Computed values

HSE06 on r2SCAN+rVV10 geometries predicts that Pbca-phase HfO2:Sn (Sn on 3.12% of cation sites) containing uncompensated vacancies on 1.56% of O sites (stress-free, one quasi-random Hf31SnO63 cell) (remark: not checked against measurements) has a highest filled level relative to the polar Pca21 phase's (aligned at the anions) of 0.05 eV and a lowest empty level relative to the polar Pca21 phase's (aligned at the anions) of -0.06 eV. r2SCAN meta-GGA gives an O atom (bonded to 1 In, 1 Ga and 2 Zn; 3.13 Å from the defect) at interstitial H (charge +1; as a hydroxyl; nearest metals Zn at 2.3 Å, Ga at 2.4 Å, Ga at 2.7 Å, Zn at 2.9 Å and Zn at 3.1 Å) in amorphous multicomponent oxide with In, Ga and Zn cations in a mole ratio of 1:1:2 (remark: not checked against measurements; a learned potential made the glass; includes a lasting rearrangement of the glass; without the cell's charged background, about 0.2 eV higher per unit of positive charge; with the core hole its sign may differ) an initial-state O 1s binding-energy shift (relative to its element's mean in the defect-free film) of -0.38 eV and an initial-state O 1s binding-energy shift (relative to the same atom without the defect) of 0.33 eV. HSE06-D3(BJ)//r2SCAN+rVV10 gives the reaction O-H* + MoO2Cl2 → O-MoO2Cl* + HCl at a full inhibitor layer of isopropanol (bound by iPrOH + OH* → C3H7O* + H2O; 3.6 per nm²) on amorphous Al2O3 film surface with an areal OH density of 7.2/nm² (1.11 nm² cell) (remark: not checked against measurements; one patch of a glass that a learned potential made; the slab has a lower form) a transition-state energy (relative to the separated reactants) of 0.07 eV, an activation barrier (from the adsorbed state) of 0.65 eV, a reaction energy (from the separated reactants to the adsorbed products) of -0.07 eV and a reaction energy (from the separated reactants to the separated products) of -0.01 eV. r2SCAN+rVV10 gives ferroelectric t-BaTiO3(001) (space group P4mm) between O-terminated RuO2(110) electrodes in short circuit (11 cation planes thick, ending in BaO, rutile RuO2 strained to fit the film, single domain, at the interface that the polarization points away from) (remark: not checked against measurements; an interface reacted) a distance from the film's outermost cations to the electrode's first plane of 1.97 Å, a buckling of the electrode's first plane of 0.14 Å, a Bader charge of the nearer half of the electrode of -0.94 e/nm², a mean Bader charge of the film's outermost O of -1.10 e and a greatest height of the film's O beyond its outermost cations of 1.15 Å. DFT (PBEsol) gives C (Fd-3m, #227) (in uniaxial strain normal to (110), lateral lattice held) a true tensile stress (at 18% tensile strain) of 113.0 GPa. r2SCAN meta-GGA gives Mg migration by the vacancy mechanism in Ta (Im-3m) (path: the lowest for long-range travel, on Ta's site, paired with a vacancy of Ta) (remark: a rival form or path lies close; the same calculation in PBEsol missed its lab check) a migration volume (positive if pressure raises the barrier) of 0.4 Å³, a slope of the migration barrier with tensile biaxial strain in the (110) plane (minimum over orientations) of -58 meV/%, a slope of the migration barrier with tensile biaxial strain in the (110) plane (maximum over orientations) of 53 meV/%, a slope of the migration barrier with tensile strain under uniaxial stress along [100] (minimum over orientations) of -3 meV/% and a slope of the migration barrier with tensile strain under uniaxial stress along [100] (maximum over orientations) of 2 meV/%. r2SCAN+rVV10 predicts that wurtzite-type AlN with zinc substituted on 16.7% and titanium on 16.7% of the cation sites ((0001) film at -1% biaxial strain, one quasi-random Al32Zn8Ti8N48 cell) has a mean Born effective charge of Al (perpendicular to c) of 2.67 e, a mean Born effective charge of Al (along c) of 2.79 e, a mean Born effective charge of Zn (perpendicular to c) of 1.81 e, a mean Born effective charge of Zn (along c) of 1.99 e, a mean Born effective charge of Ti (perpendicular to c) of 3.53 e and a mean Born effective charge of Ti (along c) of 3.80 e. rev-vdW-DF2//r2SCAN+rVV10 predicts that the reaction [C2H3O2]* + HfCp2Cl2 → Cl* + [C2H3O2]Hf(C5H5)2Cl (HfCp2Cl2 = dichlorobis(cyclopentadienyl)hafnium) at a full inhibitor layer of acetic acid (bound by AcOH + OH* → C2H3O2* + H2O; 3.4 per nm²) on amorphous SiO2 film surface with an areal OH density of 4.1/nm² (1.45 nm² cell) (remark: not checked against measurements; a spectator ligand has slipped on or left its metal; one patch of a glass that a learned potential made; the slab has a lower form) has a reaction energy (from the separated reactants to the adsorbed products) of 0.24 eV. scalar-relativistic MP2 gives the isolated neutral Mo–Ba diatomic system (lowest electronic state found, head-on collision, by centre-of-mass energy) (remark: not checked against measurements) a distance of closest approach (at 10 eV) of 1.732 Å, a distance of closest approach (at 30 eV) of 1.514 Å, a distance of closest approach (at 100 eV) of 1.238 Å, a distance of closest approach (at 300 eV) of 0.976 Å, a distance of closest approach (at 1000 eV) of 0.714 Å and a distance of closest approach (at 3000 eV) of 0.514 Å. harmonic transition-state theory on r2SCAN+rVV10//rev-vdW-DF2 predicts that the reaction SiClI3* → SiClI2* + I* on Co/Si-terminated CoSi(100) (remark: the same calculation in rev-vdW-DF2 missed its lab check on barriers; the slab's lower magnetic state isn't used) has a log10 of the backward rate constant in s⁻¹ (300 °C, per site at unit coverages) of 6.3 and a log10 of the reaction probability per collision from the gas (300 °C) of 0.0. r2SCAN+rVV10 gives HfCl4 adsorbed on a full inhibitor layer of trimethoxy(propyl)silane (bound by Si(nPr)(OMe)3 → SiC5H13O2* + CH3O*; 1.3 per nm²), less one molecule per cell, on bare C54-TiSi2(001) slab (1.57 nm² cell) (remark: not checked against measurements; the slab has a lower form) a molecular adsorption energy (negative if bound) of -3.91 eV. HSE06 on r2SCAN+rVV10 geometries gives monoclinic (P21/c) Hf0.5Zr0.5O2 with Ga on 3.12% of the cation sites, Sc on 3.12% of the cation sites and compensating vacancies on 1.56% of the O sites (stress-free, one quasi-random Hf15Zr15GaScO63 cell) (remark: not checked against measurements) a computed band gap (counting any defect levels) of 5.28 eV. r2SCAN+rVV10 predicts that the removal of one surface atom as AlF(g) on clean Al(110) surface after uptake of 13.3 F atoms/nm² (0.90 nm² cell) (remark: not checked against measurements; a rebuilt layer, which a real surface needn't reach; an upper bound) has a removal energy (at the easiest site found, with any ligands taken from the surface) of 3.05 eV. r2SCAN+rVV10 predicts that a neutral C atom on Si's site in clean Si(001)-2×1, strained by −1.5% in its plane (2.29 nm² cell) has a Hirshfeld charge of the C atom (in the top atomic layer) of -0.32 e, a Hirshfeld charge of the C atom (in the second atomic layer) of -0.28 e, a Hirshfeld charge of the C atom (in the third atomic layer (between the dimer rows)) of -0.26 e, a Hirshfeld charge of the C atom (in the third atomic layer (under a dimer row)) of -0.28 e, a Hirshfeld charge of the C atom (in the fourth atomic layer (between the dimer rows)) of -0.26 e and a Hirshfeld charge of the C atom (in the fourth atomic layer (under a dimer row)) of -0.28 e. optB88-vdW//r2SCAN+rVV10 predicts that tricarbonyl(trimethylenemethane)ruthenium adsorbed on a full inhibitor layer of HCOOH (bound by HCOOH → CHO2* + ½ H2; 5.6 per nm²) on bare TiN(100) (1.78 nm² cell) (remark: not checked against measurements) has a molecular adsorption energy (negative if bound) of -0.66 eV. LAK on r2SCAN geometries gives an O atom (bonded to 1 In and 3 Zn; 2.46 Å from the defect) at an O vacancy (charge +2; the missing O was bonded to 2 Ga and 3 Zn; nearest metals Zn at 2.1 Å, Ga at 2.2 Å, Zn at 2.4 Å, Zn at 2.4 Å and Ga at 2.8 Å) in amorphous InGaZnO4 of low density (5.53 g/cm³) (remark: such values missed their lab check; a learned potential made the glass; includes a lasting rearrangement of the glass) a quadrupole coupling C_Q of ¹⁷O of 2.55 MHz. transition-state theory on r2SCAN+rVV10 gives a single Cu adatom at an A-type step on Cu(111) with Mg in every other edge site (remark: this method missed its lab check on barriers; the adatom is metastable, as it's lower once it enters or rearranges the surface; the added element's arrangement is assumed; the prefactor is assumed, and may be tenfold off) a rate per path of descending the step by exchange (25 °C) of 1.6e+07 s⁻¹, a rate per path of descending the step by exchange (100 °C) of 1.7e+08 s⁻¹, a rate per path of descending the step by exchange (250 °C) of 2.5e+09 s⁻¹ and a rate per path of descending the step by exchange (400 °C) of 1.1e+10 s⁻¹. r2SCAN meta-GGA gives an O atom (bonded to 3 Ga; 3.22 Å from the defect) at an O vacancy holding one H (charge -1; as H on metal; the missing O was bonded to 3 Ga; nearest metals Ga at 1.5 Å, Ga at 1.7 Å, Ga at 2.2 Å, Ga at 2.9 Å and Ga at 3.4 Å) in amorphous-phase Ga2O3 (remark: not checked against measurements; a learned potential made the glass; metals trap two of the electrons, and in HSE06 such forms are almost never as stable as charge +1; includes a lasting rearrangement of the glass; without the cell's charged background, about 0.2 eV higher per unit of positive charge; with the core hole its sign may differ) an initial-state O 1s binding-energy shift (relative to its element's mean in the defect-free film) of 0.70 eV and an initial-state O 1s binding-energy shift (relative to the same atom without the defect) of 0.06 eV. rev-vdW-DF2 on r2SCAN+rVV10 geometries gives a single Mo atom on freestanding monolayer h-BN with a single B vacancy whose 3 rim atoms are exchanged for O (remark: the same calculation in r2SCAN+rVV10 missed its lab check) a binding energy (at its deepest site, against the free atom, positive if bound) of 0.30 eV, an energy relative to the free atom (at the transition state for passing through) of 2.22 eV, an energy relative to an adatom on the pristine sheet (at its deepest site) of -0.04 eV and an energy relative to an adatom on the pristine sheet (at the transition state for passing through) of 2.47 eV. ωB97X-D3(BJ) gives an intermediate of the gas-phase silylation RhCl(CO)2 + SiH2Cl2 → Rh(SiHCl2)(CO)2 + HCl (singlet, whose only reacting bonds are the old Rh-Cl and the new Rh-Si) a Rh-Cl distance (bond that the reaction breaks) of 2.32 Å, a Rh-Cl Mayer bond order (bond that the reaction breaks) of 0.92, a H-Si distance (bond that the reaction breaks) of 2.03 Å, a H-Si Mayer bond order (bond that the reaction breaks) of 0.20, a Rh-Si distance (bond that the reaction forms) of 2.27 Å and a Rh-Si Mayer bond order (bond that the reaction forms) of 0.99. scalar-relativistic LDA gives an isolated neutral Sb–Sb atom pair (lowest electronic state found, relative to the separate atoms) (remark: not checked against measurements) an interaction energy (2.4 Å apart) of -4.191 eV. r2SCAN on r2SCAN+rVV10 geometries predicts that intact adsorbed Si(OEt)4 on hydroxylated monoclinic HfO2 (-111) facet with 2.3 terminal OH and 2.3 μ-OH groups per nm² (coverage 0.76 per nm²) has a shift of the vacuum level by the adsorbate (relative to the adsorbate-free surface) of -0.60 eV. r2SCAN-D4//ωB97X-D3(BJ) predicts that gaseous Sn(CH2Ph)Cl3 (name: (benzyl)trichlorotin) (remark: not checked against measurements) has a vertical ionization energy of 8.72 eV, an adiabatic ionization energy of 8.40 eV, a vertical electron affinity of 0.68 eV, an adiabatic electron affinity of 2.06 eV and an anion vertical detachment energy of 3.31 eV. ωB97M-V//ωB97X-D3(BJ) gives gaseous MoCl4(NEt2) (name: tetrachloro(diethylamido)molybdenum) (remark: not checked against measurements) a vertical electron affinity of 2.91 eV, an adiabatic electron affinity of 3.70 eV and an anion vertical detachment energy of 3.94 eV.